trigonal Al4Sr3Si2 (space group P-3m1)
functional: PBEsol
logarithmic mean energy of the phonons that couple: 14.7 meV
London penetration depth without defects: 68 nm
coherence length without defects: 236 nm
spread of the superconducting gap over the Fermi surface: 80 %
product of λ and the phonons' mean square energy: 209 meV²